DFT results

## ScNi4B4 (scandium nickel boride) in P42/nmc
r²SCAN results
distance between nearest boron atoms: 1.72 Å
shortest Ni–B distance: 2.05 Å
shortest Sc–Ni distance: 2.79 Å

## C13H10BrNO in P-1
r2SCAN+rVV10 results
average Bader volume per C atom: 10.2 Å³
average Bader volume per H atom: 5.7 Å³
average Bader volume per O atom: 17.9 Å³
average Bader volume per N atom: 13.6 Å³
average Bader volume per Br atom: 36.1 Å³

## SnSc6Se3S2 in C2/m
r²SCAN results
spectral reflectance R(λ) at 450 nm: 31 %
spectral reflectance R(λ) at 550 nm: 39 %
spectral reflectance R(λ) at 633 nm: 43 %
spectral reflectance R(λ) at 650 nm: 43 %

## YScW4 in F-43m
r²SCAN results
Y 4d projected DOS at the Fermi level (states/eV per Y atom): 1.05
Sc 3d projected DOS at the Fermi level (states/eV per Sc atom): 1.12
W 5d projected DOS at the Fermi level (states/eV per W atom): 0.79

## Au3SnSb (gold tin antimonide) in P21/m
r2SCAN+rVV10 results
hyperbolic window width: 0.00 eV
average interband ε₂ between 800 and 2500 nm: 33

## PdTcF6 in R-3
r²SCAN results
net spin moment: 0.12 μB per atom

## BiMg30NiO32 (bismuth magnesium nickel oxide) in Pmmm
r2SCAN+U shifted to the HSE06 gap results
index of refraction for a-polarized light (589 nm): 1.79
real part of the refractive index for E ∥ b at 589 nm: 1.80
n (E ∥ c, λ = 589 nm): 1.80

## Au5Sn4Sb (gold tin antimonide) in R-3m
r²SCAN results
Au 5d projected DOS at the Fermi level (states/eV per Au atom): 0.10
Sn 5s projected DOS at the Fermi level (states/eV per Sn atom): 0.074
Sn 5p projected DOS at the Fermi level (states/eV per Sn atom): 0.61
Sb 5s projected DOS at the Fermi level (states/eV per Sb atom): 0.038
Sb 5p projected DOS at the Fermi level (states/eV per Sb atom): 0.71